Simulation summary

r²SCAN+rVV10//rev-vdW-DF2 gives the reaction H2O* → OH* + H* on Rh(211) precovered with 1.7 (Cp) per nm² (1.78 nm² cell) (remark: the same calculation in rev-vdW-DF2 missed its lab check on clean surfaces' barriers; the search may have missed a lower arrangement of the layer; the slab's lower magnetic state isn't used; the clean surface's cell may differ in width) a difference in gas-referenced transition-state energy between the covered and clean surfaces (covered − clean) of 0.13 eV.